Simulation summary

When H_i near SiO2/4H-SiC on the polar (0001) and (0001̄) faces (model 3) (4.7 Å into the 4H-SiC from interface 2, the C face, (000-1), of 4H-SiC against SiO2, bonded to 1 C at charge +1, bonded to 3 Si at charge -1) is calculated with DFT-HSE06 (remark: one site in one model; a metastable level; this method missed its lab check; includes rebonding), the vertical (0 → +1) level relative to the valence band maximum of 4H-SiC is -0.13 eV, the E_rel (q: 0 → +1, after the vertical transition) is 2.50 eV and the configuration coordinate displacement ΔQ for the +1/0 transition is 3.0 amu^½ Å.